First-principles data

CuGa3P2Se2 (P-4m2) by r²SCAN => F_vib(50 K) 37 meV atom⁻¹, F_vib(100 K) 34 meV atom⁻¹, F_vib(200 K) 17 meV atom⁻¹, F_vib(298 K) -10 meV atom⁻¹, F_vib(600 K) -135 meV atom⁻¹, F_vib(1000 K) -360 meV atom⁻¹
aluminum titanium oxide Al2TiO5 (Cmc21) by r²SCAN => F_vib(50 K) 84 meV atom⁻¹, F_vib(100 K) 83 meV atom⁻¹, F_vib(200 K) 78 meV atom⁻¹, F_vib(298 K) 68 meV atom⁻¹, F_vib(600 K) 2 meV atom⁻¹, F_vib(1000 K) -139 meV atom⁻¹
magnesium zinc nickel fluoride MgZnNiF6 (P-31c) by r²SCAN+U => F_vib(50 K) 54 meV atom⁻¹, F_vib(100 K) 53 meV atom⁻¹, F_vib(200 K) 44 meV atom⁻¹, F_vib(298 K) 26 meV atom⁻¹, F_vib(600 K) -68 meV atom⁻¹, F_vib(1000 K) -249 meV atom⁻¹
LaYO2Te (I4mm) by r²SCAN => F_vib(50 K) 43 meV atom⁻¹, F_vib(100 K) 39 meV atom⁻¹, F_vib(200 K) 23 meV atom⁻¹, F_vib(298 K) -4 meV atom⁻¹, F_vib(600 K) -124 meV atom⁻¹, F_vib(1000 K) -342 meV atom⁻¹
nickel palladium gallium fluoride NiPdGaF6 (C2/c) by r²SCAN+U => F_vib(50 K) 50 meV atom⁻¹, F_vib(100 K) 48 meV atom⁻¹, F_vib(200 K) 35 meV atom⁻¹, F_vib(298 K) 13 meV atom⁻¹, F_vib(600 K) -93 meV atom⁻¹, F_vib(1000 K) -291 meV atom⁻¹
Sn(SeO3)2 (Pa-3) by r²SCAN => F_vib(50 K) 70 meV atom⁻¹, F_vib(100 K) 67 meV atom⁻¹, F_vib(200 K) 56 meV atom⁻¹, F_vib(298 K) 37 meV atom⁻¹, F_vib(600 K) -56 meV atom⁻¹, F_vib(1000 K) -233 meV atom⁻¹
KMn(CO3)F (P-6c2) by r²SCAN+U => F_vib(50 K) 80 meV atom⁻¹, F_vib(100 K) 78 meV atom⁻¹, F_vib(200 K) 65 meV atom⁻¹, F_vib(298 K) 44 meV atom⁻¹, F_vib(600 K) -53 meV atom⁻¹, F_vib(1000 K) -234 meV atom⁻¹
magnesium zinc manganese oxide Mg6ZnMnO8 (P4/mmm) by r²SCAN+U => F_vib(50 K) 67 meV atom⁻¹, F_vib(100 K) 66 meV atom⁻¹, F_vib(200 K) 61 meV atom⁻¹, F_vib(298 K) 48 meV atom⁻¹, F_vib(600 K) -28 meV atom⁻¹, F_vib(1000 K) -184 meV atom⁻¹
Rb2Pd3S4 (Fmmm) by r²SCAN => F_vib(50 K) 31 meV atom⁻¹, F_vib(100 K) 26 meV atom⁻¹, F_vib(200 K) 3 meV atom⁻¹, F_vib(298 K) -29 meV atom⁻¹, F_vib(600 K) -172 meV atom⁻¹, F_vib(1000 K) -420 meV atom⁻¹
chromium tin ruthenium oxide CrSnRuO6 (P42nm) by r²SCAN+U => F_vib(50 K) 74 meV atom⁻¹, F_vib(100 K) 73 meV atom⁻¹, F_vib(200 K) 66 meV atom⁻¹, F_vib(298 K) 53 meV atom⁻¹, F_vib(600 K) -22 meV atom⁻¹, F_vib(1000 K) -176 meV atom⁻¹
GaSbO3 (R-3) by r²SCAN+rVV10 => F_vib(50 K) 66 meV atom⁻¹, F_vib(100 K) 64 meV atom⁻¹, F_vib(200 K) 55 meV atom⁻¹, F_vib(298 K) 38 meV atom⁻¹, F_vib(600 K) -50 meV atom⁻¹, F_vib(1000 K) -221 meV atom⁻¹
BiCrO4F (C2/m) by r²SCAN => F_vib(50 K) 63 meV atom⁻¹, F_vib(100 K) 60 meV atom⁻¹, F_vib(200 K) 45 meV atom⁻¹, F_vib(298 K) 22 meV atom⁻¹, F_vib(600 K) -85 meV atom⁻¹, F_vib(1000 K) -282 meV atom⁻¹
Sr2LuIrO6 (P21/c) by r²SCAN => F_vib(50 K) 54 meV atom⁻¹, F_vib(100 K) 52 meV atom⁻¹, F_vib(200 K) 39 meV atom⁻¹, F_vib(298 K) 18 meV atom⁻¹, F_vib(600 K) -84 meV atom⁻¹, F_vib(1000 K) -277 meV atom⁻¹
spinel MgFe2O4 by r²SCAN+U => F_vib(50 K) 69 meV atom⁻¹, F_vib(100 K) 68 meV atom⁻¹, F_vib(200 K) 62 meV atom⁻¹, F_vib(298 K) 48 meV atom⁻¹, F_vib(600 K) -28 meV atom⁻¹, F_vib(1000 K) -185 meV atom⁻¹
Ti4ON3 (Pm-3m) by r²SCAN => F_vib(50 K) 67 meV atom⁻¹, F_vib(100 K) 66 meV atom⁻¹, F_vib(200 K) 59 meV atom⁻¹, F_vib(298 K) 45 meV atom⁻¹, F_vib(600 K) -36 meV atom⁻¹, F_vib(1000 K) -198 meV atom⁻¹
Cs2SiS3 (C2/m) by r²SCAN+rVV10 => F_vib(50 K) 34 meV atom⁻¹, F_vib(100 K) 28 meV atom⁻¹, F_vib(200 K) 3 meV atom⁻¹, F_vib(298 K) -32 meV atom⁻¹, F_vib(600 K) -179 meV atom⁻¹, F_vib(1000 K) -434 meV atom⁻¹
magnesium cadmium oxide MgCd4O5 (I-4) by r²SCAN => F_vib(50 K) 52 meV atom⁻¹, F_vib(100 K) 49 meV atom⁻¹, F_vib(200 K) 34 meV atom⁻¹, F_vib(298 K) 11 meV atom⁻¹, F_vib(600 K) -97 meV atom⁻¹, F_vib(1000 K) -299 meV atom⁻¹
AgZn2BO4 (I-42m) by r²SCAN => F_vib(50 K) 75 meV atom⁻¹, F_vib(100 K) 72 meV atom⁻¹, F_vib(200 K) 62 meV atom⁻¹, F_vib(298 K) 44 meV atom⁻¹, F_vib(600 K) -44 meV atom⁻¹, F_vib(1000 K) -214 meV atom⁻¹
CaCrTi(PO4)3 (R3c) by r²SCAN+U => F_vib(50 K) 92 meV atom⁻¹, F_vib(100 K) 91 meV atom⁻¹, F_vib(200 K) 84 meV atom⁻¹, F_vib(298 K) 70 meV atom⁻¹, F_vib(600 K) -2 meV atom⁻¹, F_vib(1000 K) -149 meV atom⁻¹
Pb3Mg3(TeO6)(PO4)2 (P321) by r²SCAN => F_vib(50 K) 74 meV atom⁻¹, F_vib(100 K) 71 meV atom⁻¹, F_vib(200 K) 58 meV atom⁻¹, F_vib(298 K) 39 meV atom⁻¹, F_vib(600 K) -56 meV atom⁻¹, F_vib(1000 K) -235 meV atom⁻¹
InRhF6 (C2/m) by r²SCAN+rVV10 => F_vib(50 K) 55 meV atom⁻¹, F_vib(100 K) 53 meV atom⁻¹, F_vib(200 K) 40 meV atom⁻¹, F_vib(298 K) 19 meV atom⁻¹, F_vib(600 K) -83 meV atom⁻¹, F_vib(1000 K) -275 meV atom⁻¹
Fe4OF6 (P42/nmc) by r²SCAN+U => F_vib(50 K) 48 meV atom⁻¹, F_vib(100 K) 46 meV atom⁻¹, F_vib(200 K) 34 meV atom⁻¹, F_vib(298 K) 14 meV atom⁻¹, F_vib(600 K) -90 meV atom⁻¹, F_vib(1000 K) -286 meV atom⁻¹
Nb4Ni4Si7 (I4/mmm) by r²SCAN => F_vib(50 K) 48 meV atom⁻¹, F_vib(100 K) 46 meV atom⁻¹, F_vib(200 K) 35 meV atom⁻¹, F_vib(298 K) 16 meV atom⁻¹, F_vib(600 K) -85 meV atom⁻¹, F_vib(1000 K) -277 meV atom⁻¹
Ba2UO2(PO4)2 (P-1) by r²SCAN => F_vib(50 K) 77 meV atom⁻¹, F_vib(100 K) 75 meV atom⁻¹, F_vib(200 K) 62 meV atom⁻¹, F_vib(298 K) 43 meV atom⁻¹, F_vib(600 K) -50 meV atom⁻¹, F_vib(1000 K) -227 meV atom⁻¹
BaGeO3 (P212121) by r²SCAN => F_vib(50 K) 61 meV atom⁻¹, F_vib(100 K) 58 meV atom⁻¹, F_vib(200 K) 44 meV atom⁻¹, F_vib(298 K) 22 meV atom⁻¹, F_vib(600 K) -82 meV atom⁻¹, F_vib(1000 K) -275 meV atom⁻¹
Lu2Hf2O7 (C2/m) by r²SCAN => F_vib(50 K) 61 meV atom⁻¹, F_vib(100 K) 58 meV atom⁻¹, F_vib(200 K) 46 meV atom⁻¹, F_vib(298 K) 26 meV atom⁻¹, F_vib(600 K) -74 meV atom⁻¹, F_vib(1000 K) -261 meV atom⁻¹
SnGe2O4 (P42/mbc) by r²SCAN => F_vib(50 K) 58 meV atom⁻¹, F_vib(100 K) 56 meV atom⁻¹, F_vib(200 K) 45 meV atom⁻¹, F_vib(298 K) 26 meV atom⁻¹, F_vib(600 K) -69 meV atom⁻¹, F_vib(1000 K) -253 meV atom⁻¹
Ag2GeS3 (Cmc21) by r²SCAN => F_vib(50 K) 31 meV atom⁻¹, F_vib(100 K) 25 meV atom⁻¹, F_vib(200 K) 1 meV atom⁻¹, F_vib(298 K) -34 meV atom⁻¹, F_vib(600 K) -182 meV atom⁻¹, F_vib(1000 K) -436 meV atom⁻¹
zinc gallium aluminum selenide Zn3GaAlSe6 (R3) by r²SCAN => F_vib(50 K) 30 meV atom⁻¹, F_vib(100 K) 26 meV atom⁻¹, F_vib(200 K) 5 meV atom⁻¹, F_vib(298 K) -26 meV atom⁻¹, F_vib(600 K) -165 meV atom⁻¹, F_vib(1000 K) -408 meV atom⁻¹
L12 ScAl3 (Pm-3m) by r²SCAN => F_vib(50 K) 46 meV atom⁻¹, F_vib(100 K) 45 meV atom⁻¹, F_vib(200 K) 35 meV atom⁻¹, F_vib(298 K) 16 meV atom⁻¹, F_vib(600 K) -83 meV atom⁻¹, F_vib(1000 K) -273 meV atom⁻¹
HgCdO2 (C2/m) by r²SCAN => F_vib(50 K) 46 meV atom⁻¹, F_vib(100 K) 41 meV atom⁻¹, F_vib(200 K) 23 meV atom⁻¹, F_vib(298 K) -5 meV atom⁻¹, F_vib(600 K) -129 meV atom⁻¹, F_vib(1000 K) -351 meV atom⁻¹
CsPaOS2 (P21/m) by r²SCAN+rVV10 => F_vib(50 K) 35 meV atom⁻¹, F_vib(100 K) 29 meV atom⁻¹, F_vib(200 K) 6 meV atom⁻¹, F_vib(298 K) -27 meV atom⁻¹, F_vib(600 K) -170 meV atom⁻¹, F_vib(1000 K) -418 meV atom⁻¹